Computed values

the CoF2⁺ + F + 2e⁻ channel in electron ionization of gaseous CoF3 was studied in B2GP-PLYP-D3(BJ)//ωB97X-D3(BJ) (remark: not checked against measurements), where its thermochemical threshold energy at 0 K equals 14.11 eV.
the gas-phase DEA pathway from GeCl3(OCH2CF3) to the fragment anion OCH2CF3⁻ and its neutral counterpart GeCl3 was studied in PBE0-D3(BJ)//ωB97X-D3(BJ) (remark: not checked against measurements), where its thermochemical threshold energy at 0 K equals 1.08 eV.
Within CCSD(T)//ωB97X-D3(BJ), the gas-phase ion-pair formation e⁻ + InMePh → InMe⁺ + Ph⁻ + e⁻ (remark: not checked against measurements) is found to have a thermochemical threshold energy at 0 K of 7.84 eV.
the gas-phase dissociative electron attachment e⁻ + ZrCp2Me → ZrCp2 + CH3⁻ was studied in r²SCAN-D4//ωB97X-D3(BJ) (remark: not checked against measurements), where its thermochemical threshold energy at 0 K equals 2.81 eV.